First-principles data

[WC] CrCo3 (space group I4/mmm) (remark: doubtful: the run may have ended in a false, metastable or unconverged electronic or spin state): density of electronic states g(E) within roughly 0.2 eV on either side of the Fermi level = 1.640 states/eV per atom, ⟨vF⟩ = 1.931 10⁵ m/s, maximum spin magnetic moment on a single atom = 0.000 μB